Simulation summary

Task: estimate the r2SCAN on HSE06 geometries result for the point defect Zr_C in cubic diamond (carbon) (charge +1, spin 1/2, about Cs symmetry, nucleus: C with 3 C at 1.46 to 1.53 Å and 1 Zr at 1.90 Å, with the most spin, mean of 2 alike) (remark: in a test radical the isotropic part was over 25% off the all-electron value).
Answer: isotropic ¹³C hyperfine coupling a 40.9 MHz and axial ¹³C hyperfine coupling b (A∥ = a + 2b) 28.7 MHz

Task: estimate the r2SCAN on HSE06 geometries result for Si_C–C_Si in 4H-carborundum [#186] (4H polytype, charge +1, spin 1/2, on the hexagonal site of C and the quasi-cubic site of Si, about Cs symmetry, nucleus: C with 1 C at 1.65 Å and 3 Si at 1.90 to 1.96 Å, 2.71 Å from the atom with the most spin, mean of 2 alike) (remark: in a test radical the isotropic part was over 25% off the all-electron value).
Answer: isotropic ¹³C hyperfine coupling a 5.50 MHz and axial ¹³C hyperfine coupling b (A∥ = a + 2b) 1.45 MHz